Calculated properties

[rev-vdW-DF2] orthorhombic WRuCoNi in Pmmm, (001) plane strained biaxially by +1%: mean density of states in a window of roughly ±0.2 eV centred on E_F = 0.759 states/eV per atom, average v_F = 2.687 10⁵ m/s, spin polarization near the Fermi level = -30.36 %, maximum local spin moment = 0.567 μB
[DFT-HSE06] rhombohedral LaNi2Si in R-3m (remark: doubtful: the average over energy may be far from the value at the Fermi level itself, and can even change the other way): mean density of states in a window of roughly ±0.2 eV centred on E_F = 0.451 states/eV per atom
[HSE12s] tetragonal TiRhPtIn in I-4m2, in the ScRhPtIn lattice: mean density of states in a window of roughly ±0.2 eV centred on E_F = 0.299 states/eV per atom, average v_F = 3.461 10⁵ m/s
[LDA (VWN)] hexagonal Ti6CoSe2 in P-62m: mean density of states in a window of roughly ±0.2 eV centred on E_F = 0.754 states/eV per atom
[DFT-HSE06] hexagonal CaAuSi in P-6m2, in the SrAuSi lattice: mean density of states in a window of roughly ±0.2 eV centred on E_F = 0.378 states/eV per atom, average v_F = 8.050 10⁵ m/s
[WC] CaNbB4 in P6/mmm: mean density of states in a window of roughly ±0.2 eV centred on E_F = 0.321 states/eV per atom
[vdW-DF3-opt2] tetragonal Au3InSb2 in I4/mmm, sheared by +1.8% between the [100] and [001] axes: mean density of states in a window of roughly ±0.2 eV centred on E_F = 0.421 states/eV per atom
[WC] δ-Pd2Al3 in P-3m1: mean density of states in a window of roughly ±0.2 eV centred on E_F = 0.237 states/eV per atom